{"compound": "Ta₆Pt₇", "space_group": "R-3m", "method": "PET-OMat-S (machine-learned potential)", "elastic constant C44 [GPa]": 14.28, "Poisson's ratio (Hill average)": 0.392}
{"compound": "ordered Mg₀.₄Zn₀.₆Se₀.₆Te₀.₄", "space_group": "R3m", "method": "SevenNet-0 (machine-learned potential)", "elastic constant C44 [GPa]": 15.87, "Poisson's ratio (Hill average)": 0.327, "longitudinal speed of sound in a polycrystal [km/s]": 3.978, "transverse speed of sound in a polycrystal [km/s]": 2.018, "elastic Debye temperature [K]": 223.3}
{"compound": "SrRuTeO₆", "space_group": "P312", "method": "GGA-PBEsol", "elastic constant C44 [GPa]": 40.95, "largest spin moment on one atom [μB]": 1.232, "Poisson's ratio (Hill average)": 0.307, "longitudinal speed of sound in a polycrystal [km/s]": 5.442, "transverse speed of sound in a polycrystal [km/s]": 2.873, "elastic Debye temperature [K]": 396.0}
{"compound": "Mg₂Pt₉Ir", "space_group": "P4/mmm", "method": "PET-OMat-S (machine-learned potential)", "elastic constant C44 [GPa]": 91.62, "Poisson's ratio (Hill average)": 0.333, "longitudinal speed of sound in a polycrystal [km/s]": 4.123, "transverse speed of sound in a polycrystal [km/s]": 2.064, "elastic Debye temperature [K]": 276.8}
{"compound": "Cu₂CaGeSe₄", "space_group": "I-42m", "method": "PET-OMat-S (machine-learned potential)", "elastic constant C44 [GPa]": 21.64, "Poisson's ratio (Hill average)": 0.365, "longitudinal speed of sound in a polycrystal [km/s]": 3.751, "transverse speed of sound in a polycrystal [km/s]": 1.728, "elastic Debye temperature [K]": 199.3}
{"compound": "Ti₂Sn", "space_group": "P6₃/mmc", "method": "HSE", "elastic constant C44 [GPa]": 62.01, "Poisson's ratio (Hill average)": 0.261, "longitudinal speed of sound in a polycrystal [km/s]": 5.854, "transverse speed of sound in a polycrystal [km/s]": 3.331, "elastic Debye temperature [K]": 421.2}
{"compound": "TlZnSbBr₆", "space_group": "P312", "method": "PET-OMAD-S (machine-learned potential)", "elastic constant C44 [GPa]": 7.08, "Poisson's ratio (Hill average)": 0.359, "longitudinal speed of sound in a polycrystal [km/s]": 2.229, "transverse speed of sound in a polycrystal [km/s]": 1.047, "elastic Debye temperature [K]": 109.0}
{"compound": "RbCd₄P₂Bi", "space_group": "R-3m", "method": "PET-OMat-S (machine-learned potential)", "elastic constant C44 [GPa]": 11.93, "Poisson's ratio (Hill average)": 0.286, "longitudinal speed of sound in a polycrystal [km/s]": 2.981, "transverse speed of sound in a polycrystal [km/s]": 1.632, "elastic Debye temperature [K]": 175.3}
{"compound": "Be₃HgS₄", "space_group": "P-43m", "system": "on the lattice of Be3HgSe4", "method": "r²SCAN", "elastic constant C44 [GPa]": 33.57, "Poisson's ratio (Hill average)": 0.193, "longitudinal speed of sound in a polycrystal [km/s]": 4.784, "transverse speed of sound in a polycrystal [km/s]": 2.950, "elastic Debye temperature [K]": 356.9}
{"compound": "ordered HgSe₀.₅S₀.₂₅Te₀.₂₅", "space_group": "I-42m", "method": "PET-OMat-S (machine-learned potential)", "elastic constant C44 [GPa]": 21.04, "Poisson's ratio (Hill average)": 0.350, "longitudinal speed of sound in a polycrystal [km/s]": 2.795, "transverse speed of sound in a polycrystal [km/s]": 1.343, "elastic Debye temperature [K]": 142.8}
{"compound": "Ga₄Al₂As₃P₃", "space_group": "P3m1", "method": "PET-OMAD-S (machine-learned potential)", "elastic constant C44 [GPa]": 35.18, "Poisson's ratio (Hill average)": 0.267, "Vickers hardness (empirical estimate) [GPa]": 6.038, "longitudinal speed of sound in a polycrystal [km/s]": 5.477, "transverse speed of sound in a polycrystal [km/s]": 3.088, "elastic Debye temperature [K]": 368.0}
{"compound": "Pd₄Zn₅", "space_group": "I4/mmm", "method": "PET-OMat-S (machine-learned potential)", "elastic constant C44 [GPa]": 49.48, "Poisson's ratio (Hill average)": 0.397, "longitudinal speed of sound in a polycrystal [km/s]": 4.011, "transverse speed of sound in a polycrystal [km/s]": 1.661, "elastic Debye temperature [K]": 228.0}
{"compound": "Pb₃Sn₃S₄Se₂", "space_group": "P3m1", "method": "MACE-MPA-0 (machine-learned potential)", "elastic constant C44 [GPa]": 21.18, "Poisson's ratio (Hill average)": 0.338, "longitudinal speed of sound in a polycrystal [km/s]": 3.323, "transverse speed of sound in a polycrystal [km/s]": 1.643, "elastic Debye temperature [K]": 182.9}
{"compound": "YNiPb", "space_group": "P6₃/mmc", "method": "SevenNet-0 (machine-learned potential)", "elastic constant C44 [GPa]": 27.17, "Poisson's ratio (Hill average)": 0.388, "longitudinal speed of sound in a polycrystal [km/s]": 3.365, "transverse speed of sound in a polycrystal [km/s]": 1.441, "elastic Debye temperature [K]": 172.6}
{"compound": "SrScS2", "space_group": "R-3m", "system": "on the lattice of CaScS2", "method": "PET-OMAD-S (machine-learned potential)", "elastic constant C44 [GPa]": 93.20, "Poisson's ratio (Hill average)": 0.279, "longitudinal speed of sound in a polycrystal [km/s]": 6.588, "transverse speed of sound in a polycrystal [km/s]": 3.647, "elastic Debye temperature [K]": 452.0}
{"compound": "Pb₃Zn₂Te₅", "space_group": "R-3m", "method": "PET-MAD-S 1.6 (machine-learned potential)", "elastic constant C44 [GPa]": 22.52, "Poisson's ratio (Hill average)": 0.355, "longitudinal speed of sound in a polycrystal [km/s]": 2.872, "transverse speed of sound in a polycrystal [km/s]": 1.361, "elastic Debye temperature [K]": 146.8}
{"compound": "CdCr₂SnO₆", "space_group": "R3", "method": "SevenNet-0 (machine-learned potential)", "elastic constant C44 [GPa]": 60.19, "Poisson's ratio (Hill average)": 0.330, "longitudinal speed of sound in a polycrystal [km/s]": 6.170, "transverse speed of sound in a polycrystal [km/s]": 3.107, "elastic Debye temperature [K]": 457.5}
{"compound": "Fe₃Co₃Ni₂", "space_group": "P4mm", "method": "MACE-MPA-0 (machine-learned potential)", "elastic constant C44 [GPa]": 133.7, "Poisson's ratio (Hill average)": 0.330}
{"compound": "La₂NAs", "space_group": "P4/mmm", "method": "r²SCAN", "elastic constant C44 [GPa]": 45.77, "Poisson's ratio (Hill average)": 0.238, "longitudinal speed of sound in a polycrystal [km/s]": 5.088, "transverse speed of sound in a polycrystal [km/s]": 2.984, "elastic Debye temperature [K]": 338.3}
{"compound": "MgLaCu₂Sb₂", "space_group": "P-3m1", "method": "PET-OMat-S (machine-learned potential)", "elastic constant C44 [GPa]": 35.08, "Poisson's ratio (Hill average)": 0.322, "longitudinal speed of sound in a polycrystal [km/s]": 3.932, "transverse speed of sound in a polycrystal [km/s]": 2.014, "elastic Debye temperature [K]": 241.1}
{"compound": "FeRh2Al", "space_group": "P4/mmm", "method": "PET-OMat-S (machine-learned potential)", "elastic constant C44 [GPa]": 112.4, "Poisson's ratio (Hill average)": 0.301, "longitudinal speed of sound in a polycrystal [km/s]": 5.804, "transverse speed of sound in a polycrystal [km/s]": 3.098, "elastic Debye temperature [K]": 432.1}
{"compound": "CoPt₃Al₁₂", "space_group": "P4/mmm", "method": "EAM (force field)", "elastic constant C44 [GPa]": 60.12, "Poisson's ratio (Hill average)": 0.339, "longitudinal speed of sound in a polycrystal [km/s]": 5.504, "transverse speed of sound in a polycrystal [km/s]": 2.717, "elastic Debye temperature [K]": 365.9}
{"compound": "Co₅Al", "space_group": "P4/mmm", "method": "r²SCAN", "remark": "doubtful: the cell is unstable against strain in DFT", "elastic constant C44 [GPa]": 155.3, "Poisson's ratio (Hill average)": 0.268, "longitudinal speed of sound in a polycrystal [km/s]": 6.400, "transverse speed of sound in a polycrystal [km/s]": 3.603, "elastic Debye temperature [K]": 533.3}
{"compound": "Fe8PtNi", "space_group": "P3m1", "method": "EAM (force field)", "elastic constant C44 [GPa]": 34.76, "Poisson's ratio (Hill average)": 0.374, "longitudinal speed of sound in a polycrystal [km/s]": 4.102, "transverse speed of sound in a polycrystal [km/s]": 1.839, "elastic Debye temperature [K]": 270.0}
{"compound": "K₂NaZnF₆", "space_group": "I4/m", "method": "PET-MAD-S 1.6 (machine-learned potential)", "remark": "doubtful", "elastic constant C44 [GPa]": 19.35, "Poisson's ratio (Hill average)": 0.288, "longitudinal speed of sound in a polycrystal [km/s]": 4.912, "transverse speed of sound in a polycrystal [km/s]": 2.679, "elastic Debye temperature [K]": 369.8}
{"compound": "Nb5Fe", "space_group": "P4/mmm", "method": "PET-OMat-S (machine-learned potential)", "elastic constant C44 [GPa]": 17.63, "Poisson's ratio (Hill average)": 0.428, "longitudinal speed of sound in a polycrystal [km/s]": 5.113, "transverse speed of sound in a polycrystal [km/s]": 1.815, "elastic Debye temperature [K]": 238.3}
{"compound": "Ti4ZrC4", "space_group": "I4/m", "method": "PET-MAD-S 1.6 (machine-learned potential)", "elastic constant C44 [GPa]": 109.3, "Poisson's ratio (Hill average)": 0.225, "longitudinal speed of sound in a polycrystal [km/s]": 8.246, "transverse speed of sound in a polycrystal [km/s]": 4.911, "elastic Debye temperature [K]": 706.5}
{"compound": "BaCdPCl", "space_group": "R3m", "method": "GGA-PBEsol", "elastic constant C44 [GPa]": 0.75}
{"compound": "NbSi6C3Ge4", "space_group": "R3m", "method": "PET-MAD-S 1.6 (machine-learned potential)", "elastic constant C44 [GPa]": 40.78, "Poisson's ratio (Hill average)": 0.303, "longitudinal speed of sound in a polycrystal [km/s]": 6.569, "transverse speed of sound in a polycrystal [km/s]": 3.490, "elastic Debye temperature [K]": 454.7}
{"compound": "La₂Ir₄Si₄ON", "space_group": "P4/mmm", "method": "MACE-MPA-0 (machine-learned potential)", "elastic constant C44 [GPa]": 67.94, "Poisson's ratio (Hill average)": 0.324, "longitudinal speed of sound in a polycrystal [km/s]": 5.171, "transverse speed of sound in a polycrystal [km/s]": 2.636, "elastic Debye temperature [K]": 347.3}
{"compound": "CaCuTe₂", "space_group": "P4/mmm", "method": "MACE-MPA-0 (machine-learned potential)", "elastic constant C44 [GPa]": 4.65, "Poisson's ratio (Hill average)": 0.364}
{"compound": "BaYMn₄P₄", "space_group": "P4/mmm", "system": "at 3 GPa", "method": "HSE12s", "remark": "doubtful", "elastic constant C44 [GPa]": 15.74, "Poisson's ratio (Hill average)": 0.297, "longitudinal speed of sound in a polycrystal [km/s]": 4.742, "transverse speed of sound in a polycrystal [km/s]": 2.548, "elastic Debye temperature [K]": 313.9}